Calculated properties

| compound | space group | functional | result |
|---|---|---|---|
| ScHf3N2 | P-3m1 | DFT (r2SCAN) | electric field gradient Vzz at Sc -0.21 ×10²¹ V/m²; EFG asymmetry parameter η at the Sc site 0.00; magnitude of the Sc quadrupole coupling constant 1.10 MHz; highest-frequency Sc NQR line 0.236 MHz; electric field gradient Vzz at Hf -2.40 ×10²¹ V/m²; EFG asymmetry parameter η at the Hf site 0.81 |
| YSc3Hf2N6 | C2/m | DFT (r2SCAN) | electric field gradient Vzz at Y -2.61 ×10²¹ V/m²; EFG asymmetry parameter η at the Y site 0.32; electric field gradient Vzz at Hf -3.31 ×10²¹ V/m²; EFG asymmetry parameter η at the Hf site 0.32; magnitude of the Hf quadrupole coupling constant 269 MHz; highest-frequency Hf NQR line 57.1 MHz |
| Cs2SrInSb2 | Ibam | r2SCAN+rVV10 | electric field gradient Vzz at Cs -4.26 ×10²¹ V/m²; EFG asymmetry parameter η at the Cs site 0.93; magnitude of the Cs quadrupole coupling constant 0.354 MHz; highest-frequency Cs NQR line 0.069 MHz; electric field gradient Vzz at Sr 3.65 ×10²¹ V/m²; EFG asymmetry parameter η at the Sr site 0.20 |
| SrMgSn | P4/nmm | DFT (r2SCAN) | electric field gradient Vzz at Sr 2.21 ×10²¹ V/m²; EFG asymmetry parameter η at the Sr site 0.00; magnitude of the Sr quadrupole coupling constant 16.3 MHz; highest-frequency Sr NQR line 2.71 MHz; electric field gradient Vzz at Mg -0.23 ×10²¹ V/m²; EFG asymmetry parameter η at the Mg site 0.00 |
| Ni2RhZn2 | C2/m | DFT (r2SCAN) | electric field gradient Vzz at Ni -2.13 ×10²¹ V/m²; EFG asymmetry parameter η at the Ni site 0.97; magnitude of the Ni quadrupole coupling constant 8.33 MHz; highest-frequency Ni NQR line 4.77 MHz; electric field gradient Vzz at Rh -2.58 ×10²¹ V/m²; EFG asymmetry parameter η at the Rh site 0.30 |
| Ba2RhF8 | C2/m | DFT (r2SCAN) | electric field gradient Vzz at Ba 13.8 ×10²¹ V/m²; EFG asymmetry parameter η at the Ba site 0.17; magnitude of the Ba quadrupole coupling constant 78.5 MHz; highest-frequency Ba NQR line 39.4 MHz; electric field gradient Vzz at Rh -21.4 ×10²¹ V/m²; EFG asymmetry parameter η at the Rh site 0.44 |
| Fe2Ni3 | Fdd2 | DFT (r2SCAN) | electric field gradient Vzz at Fe -1.71 ×10²¹ V/m²; EFG asymmetry parameter η at the Fe site 0.39 |
| Sr5YZn6 | Cmmm | DFT (r2SCAN) | electric field gradient Vzz at Y 1.74 ×10²¹ V/m²; EFG asymmetry parameter η at the Y site 0.15 |